Computed values

At the PBEsol on rescaled r2SCAN geometries level, B trapped at a vacancy of Zr in cubic zirconium mononitride (space group Fm-3m) (remark: not checked against measurements) shows a log10 of the vacancies per host atom needed to trap half of the B (100 °C) of -31.0, a log10 of the vacancies per host atom needed to trap half of the B (400 °C) of -17.3 and a log10 of the vacancies per host atom needed to trap half of the B (800 °C) of -10.9.

At the RPBE on rescaled r2SCAN geometries level, B trapped at a vacancy of Mo in orthorhombic molybdenum hemicarbide (space group Pbcn) (remark: not checked against measurements) shows a log10 of the vacancies per host atom needed to trap half of the B (100 °C) of -11.4, a log10 of the vacancies per host atom needed to trap half of the B (400 °C) of -6.7 and a log10 of the vacancies per host atom needed to trap half of the B (800 °C) of -4.5.

At the PBEsol on rescaled r2SCAN geometries level, B trapped at a vacancy of Si in Pd2Si (space group P-62m) (the lowest of the inequivalent Si sites) (remark: not checked against measurements; includes the vacancy's move to another kind of site) shows a log10 of the vacancies per host atom needed to trap half of the B (100 °C) of -30.0, a log10 of the vacancies per host atom needed to trap half of the B (400 °C) of -16.7 and a log10 of the vacancies per host atom needed to trap half of the B (800 °C) of -10.6.